Computed values

At the DFT (r2SCAN) level, Cd7Sn in P4/mmm shows a formation energy from the elements of 0.06 eV per atom.
At the MACE-MPA-0 (machine-learned potential) level, KYO2 in R-3m shows a formation energy from the elements of -2.88 eV per atom.
At the DFT-PBEsol level, OsNa2Br6 in Fm-3m, No. 225 shows a formation energy from the elements of -0.83 eV per atom.
At the PBE+D3(BJ) level, InLiI4 in R-3m, No. 166 shows a formation energy from the elements of -0.86 eV per atom.
According to DFT (r2SCAN), TiZr2TaSi8 in Amm2, No. 38 has a formation energy from the elements of -0.52 eV per atom.
At the MACE-MPA-0 (machine-learned potential) level, Ca3GeS in Imma shows a formation energy from the elements of -1.07 eV per atom.
At the DFT (LDA) level, ZnGeN2 in Ima2, No. 46 (remark: doubtful: it includes the strain energy of another functional's geometry) shows a formation energy from the elements of -0.09 eV per atom.
At the rVV10 level, Ge2V2Te5 in P-3m1, No. 164 shows a formation energy from the elements of -0.08 eV per atom.
At the MACE-MPA-0 (machine-learned potential) level, TiSiCSn in Pmn21, No. 31 (remark: doubtful: it relaxed to a cell whose proportions differ from the given one's by over 8%) shows a formation energy from the elements of 0.04 eV per atom.
According to DFT-PBE, SbNbF8 in Cmmm, No. 65 (remark: doubtful: it includes the strain energy of another functional's geometry) has a formation energy from the elements of -2.67 eV per atom.
At the PW91 level, Ga3In2Sc3 in P-6m2, No. 187 shows a formation energy from the elements of -0.32 eV per atom.
According to optB88-vdW, Mo2TiWSe8 in Pmm2, No. 25 has a formation energy from the elements of -0.70 eV per atom.